With r²SCAN+rVV10, we obtain for wurtzite Al₀.₆₇Sc₀.₃₃N with 2.08% Hf on the cation sublattice and 2.08% C on the anion sublattice (zero external stress, random alloy modelled by one Al₃₁Sc₁₆HfCN₄₇ SQS) (remark: the same calculation in HSE06 missed its lab check) a calculated band gap (counting any defect levels) of 3.1 eV.
Calculations on a Rh_Zr center in monoclinic zirconium dioxide (net magnetization 0 μB (q = -1), 1 μB (q = -2)) with DD-r²SCAN (remark: one charge is never the lowest (negative U); such values missed their lab check) yield a relaxation energy (charge -1, from the geometry of charge -2) of 1.41 eV, a Huang Rhys factor (charge -1, from the geometry of charge -2) of 29, an effective phonon energy (charge -1, along the -1/-2 configuration coordinate) of 44 meV, a relaxation energy (charge -2, from the geometry of charge -1) of 1.26 eV, a Huang Rhys factor (charge -2, from the geometry of charge -1) of 30 and an effective phonon energy (charge -2, along the -1/-2 configuration coordinate) of 37 meV.
Calculations on an O atom (bonded to 4 Zn at 1.98 to 2.00 Å) in amorphous indium gallium zinc oxide with an atomic ratio of In:Ga:Zn = 1:1:4 (quenched sample no. 4, free of defects) with r²SCAN (remark: such values missed their lab check; a learned potential made the glass; the sign means little, as η is near 1) yield a quadrupole coupling C_Q of ¹⁷O of 1.78 MHz and a field-gradient asymmetry η of 0.92.
With r²SCAN, we obtain for an In atom (bonded to 5 O; 3.06 Å from the defect) at interstitial H (charge +1; as a hydroxyl; nearest metals In at 2.9 Å, In at 2.9 Å, In at 2.9 Å, In at 3.1 Å and In at 3.1 Å) in In₂O₃ (amorphous) (remark: such values missed their lab check, which had only other elements; a learned potential made the glass) a quadrupole coupling C_Q of ¹¹⁵In of -172 MHz and a field-gradient asymmetry η of 0.88.
Calculations on the reaction SiH3CH3(g) → SiH2CH3* + H* (dissociative adsorption; SiH2CH3 goes to the Ge atom and H to the B atom) at the two atoms of one dimer (bare Ge and bare B) on unpassivated, adsorbate-free Ge(001) surface, 2×1 (surface supercell of 2.56 nm²) with HSE06-D3(BJ)//r²SCAN+rVV10 (remark: not checked against measurements) yield a reaction energy (from the separated reactants to the product) of -1.94 eV.
With RPBE, we obtain for Ti_Al at the Σ5 (310)[001] STGB of CsCl-type NiAl (one impurity atom per 0.78 nm²) (remark: not checked against measurements) a segregation energy from a substitutional site in bulk NiAl (negative if bound) (most stable site) of -0.23 eV.
With r²SCAN, we obtain for an O atom (bonded to 3 In and 1 Ga; 2.70 Å from the defect) at an O vacancy (charge 0; the missing O was bonded to 3 In and 1 Ga; nearest metals Ga at 1.7 Å, In at 2.0 Å, In at 2.5 Å, In at 2.7 Å and In at 3.2 Å) in amorphous In-Ga mixed oxide with a molar In-to-Ga ratio of 1:1 (remark: not checked against measurements; a learned potential made the glass; it may ionize in a larger cell; with the core hole its sign may differ) an initial-state O 1s binding-energy shift (relative to its element's mean in the defect-free film) of 0.14 eV and an initial-state O 1s binding-energy shift (relative to the same atom without the defect) of 0.09 eV.
Calculations on the (100) surface of rock salt (Fm-3m) MgO (with water at a chemical potential of -1.0 eV from a free molecule's energy at 0 K, lowest termination found) with r²SCAN+rVV10 (remark: not checked against measurements) yield a water coverage of 14.3 H2O per nm².